Calculated properties

Crystal & Space group & Case & Functional & Remark & Result \\
\hline
Ga$_2$Al$_2$P$_3$Sb & No. 6 & Ga-site Hg ($\mathrm{Hg_{Ga}}$) (next to 3 P and 1 Sb), 1 in 8 & r2SCAN & - & unit-cell edge length a 5.713 angstrom; b lattice parameter 3.949 angstrom; c lattice constant 7.984 angstrom; mean dopant–neighbour distance over the 4 closest atoms 2.578 angstrom; change in cell volume per atom 0.993 % \\
Zn$_3$Al$_2$Si$_3$N$_8$ & No. 6 & N-site C ($\mathrm{C_{N}}$) (site 7 of 8), 12.5% C & HSE06 & - & average DOS within approximately ±0.4 eV of the Fermi level 0.094 states/eV per atom \\
Pd12CuSn6 & R-3 & neutral N interstitial, 38-atom cell, from the pure elements & HSE06 & doubtful: it includes the strain energy of another functional's geometry & defect formation energy 2.75 eV \\
MoCo$_3$Si$_5$ & No. 119 & Co-site Ni ($\mathrm{Ni_{Co}}$) (next to 8 Si), 1 in 12 & r2SCAN+rVV10 & - & average DOS within approximately ±0.4 eV of the Fermi level 0.244 states/eV per atom \\